| Crystal | Symmetry | System | Functional | Remark | Energy of formation [eV] |
|---|---|---|---|---|---|
| orthorhombic Cs-Li-Bi compound Cs2LiBi | Cmcm, No. 63 | neutral missing Li atom, 32-atom cell, chemical potentials of the pure elements | HSE06 | doubtful: it includes the strain energy of another functional's geometry | 1.60 |
| tetragonal Ba2CaCr2O6 (barium calcium chromium oxide) | I4/mmm, No. 139 | neutral missing Cr atom, 44-atom cell, chemical potentials of the pure elements | r2SCAN+rVV10 | doubtful: it includes the strain energy of another functional's geometry | 3.27 |